First-principles data

According to PBEsol, NdPdGe2 (Cmcm) has a lattice constant a of 4.252 Å, a lattice constant b of 17.34 Å, a lattice constant c of 4.330 Å, a density of 8.235 g/cm³, a mean distance to the nearest neighbour of 2.648 Å and a mean distance from Ge to its 3 nearest neighbours of 2.488 Å.
At the HSE06 level, a neutral Si monovacancy (V_Si) (site 3 of 3) in orthorhombic scandium nickel silicide (ScNiSi3) (No. 65) (50-atom simulation cell, with respect to the elemental phases) (remark: doubtful: it includes the strain energy of another functional's geometry) shows a formation energy of 2.35 eV.